Computed values

amorphous mixed oxide of indium, gallium and zinc in the atomic proportions 3:1:2, O atom (bonded to 2 In and 2 Zn; 3.73 Å from the defect) at interstitial H (charge -1; as a hydroxyl; nearest metals Zn at 2.3 Å, Zn at 2.5 Å, In at 2.8 Å, In at 2.8 Å and Zn at 2.9 Å)
functional: HSE06 on r2SCAN geometries
remark: such values missed their lab check; a learned potential made the glass; it may ionize in a larger cell; metals trap two of the electrons, and in HSE06 such forms are almost never as stable as charge +1
quadrupole coupling C_Q of ¹⁷O: 1.88 MHz

InGaZnO4 in a low-density amorphous state at 4.75 g/cm³, Ga atom (bonded to 4 O; 3.61 Å from the defect) at an O vacancy holding two H (charge 0; as two H on metals; the missing O was bonded to 2 In and 1 Zn; nearest metals In at 2.1 Å, In at 2.5 Å, Zn at 2.5 Å, Zn at 2.6 Å and Zn at 3.7 Å)
functional: HSE06 on r2SCAN geometries
remark: such values missed their lab check; a learned potential made the glass
quadrupole coupling C_Q of ⁷¹Ga: -14.6 MHz

the gas-phase oxidative addition Rh(acac)(CO) + SiH2Cl2 → RhH(SiHCl2)(acac)(CO), acac: acetylacetonate
functional: r2SCAN-D4//ωB97X-D3(BJ)
remark: the same calculation in ωB97M-V missed its lab check on transition metals' reaction enthalpies
reaction enthalpy at 298 K: -201.4 kJ/mol

unsupported (100) nanosheet comprising 10 cationic layers of t-Hf0.5Zr0.5O2 (P42/nmc), pristine surface, alternating planes of hafnium and zirconium, indexed using lattice parameters 3.6, 3.6 and 5.2 Å
functional: r2SCAN+rVV10
remark: not checked against measurements
energy of the crystal that it was cut from relative to the bulk monoclinic (P21/c) phase: 94.5 meV per cation

atomic O adsorbed on Rh(211) precovered with 16.9 O per nm², 1.07 nm² cell
functional: optB88-vdW//rev-vdW-DF2
remark: the same calculation in rev-vdW-DF2 missed its lab check on clean surfaces; the surface itself rearranges; an adsorbed state may be short-lived; the layer has a lower arrangement that the search missed; may include a further rebuilding of the surface; the layer is metastable
formation energy (against H2O(g) and H2(g)): 1.28 eV
change in adsorption energy from the clean surface (positive if weaker): 1.25 eV

gas-phase dissociation AsMe2(NCO) → AsMe(NCO) + CH3
functional: PBE0-D3(BJ)//ωB97X-D3(BJ)
remark: not checked against measurements
bond dissociation energy at 0 K: 2.65 eV

the reaction CCCC* → 2 C2* on Ru(10-15)
functional: rev-vdW-DF2
C-C distance in the transition state (breaking bond): 1.90 Å
magnitude of the transition state's imaginary frequency (rigid slab): 574 cm-1
net Bader charge on the adsorbate in the transition state: -1.60 e
zero-point correction to the forward barrier: -0.06 eV

α-calcium fluoride, tungsten replacing calcium
functional: DD-RSH-CAM
remark: a further charge may be stable; the carriers may be the host's own; a charge may not be stable
highest stable charge: 4 e

(2×1) Si(001) with H termination everywhere else, gain peak (mostly the symmetric Si-H stretch of SiH3 bonded to Ge) in the infrared difference spectrum (after less before, reacting groups only, field normal to the surface, 20 cm-1 line width) of the step Si2H6(g) → SiH3* + SiH3* (at the two atoms of one dimer (bare Si and bare Ge)), in-plane cell area of 2.4 nm²
functional: r2SCAN+rVV10
remark: not checked against measurements; this method's intensities are noisy on Si and Ge, and weak ones by twofold or more; the product may have lower forms
infrared intensity gained (per cell, as that of one line of the same height): 38 km/mol

NF3/m-HfO2(-111), hydroxylated (terminal OH: 2.3 nm⁻², bridging OH: 2.3 nm⁻², H2O: 2.3 nm⁻²), molecularly adsorbed at 0.76 per nm²
functional: HSE06-D3//r2SCAN+rVV10
remark: not checked against measurements; at best metastable, as a reacted form is lower in r2SCAN+rVV10
adsorption energy (negative if bound): -0.31 eV

monoclinic ZrO2 in P21/c, C on O's site next to a vacancy of O, charge +1, spin 1/2, on the O site with 4 Zr at a mean 2.21 Å and the O site with 3 Zr at a mean 2.09 Å, about C1 symmetry, nucleus: O with 3 Zr at 2.03 to 2.19 Å, 3.05 Å from the atom with the most spin
functional: DD-PBE0 on HSE06 geometries
remark: this charge is never the stable one
isotropic ¹⁷O hyperfine coupling a: -4.38 MHz
axial ¹⁷O hyperfine coupling b (A∥ = a + 2b): -3.90 MHz
quadrupole coupling eQVzz/h of ¹⁷O: 0.72 MHz
net spin on the atom (in its Voronoi cell): 0.023 electrons

the gas-phase reaction TaCpCl4 → TaCl4 + Cp
functional: PBE0-D3(BJ)
remark: not checked against measurements
bond dissociation enthalpy at 298 K: 275.4 kJ/mol
reaction entropy at 298 K and 1 bar: 233 J/(mol K)